DFT results

Ge (Fd-3m), Te on Ge's site at the perfect screw dislocation, Burgers vector 1/2⟨110⟩, line along ⟨110⟩, core structure: glide set, reconstructed with a double period, one defect per 16.1 Å of line; r2SCAN meta-GGA; distance between Te and its closest neighboring atom at the core, charge 0 2.63 Å; Löwdin Q(Te), core site, charge state 0 0.35 e; distance from the dislocation core center to the most stable site, q = 0 4.0 Å; excess Voronoi volume of its most stable site in the clean dislocation core, for charge state 0 2.8 %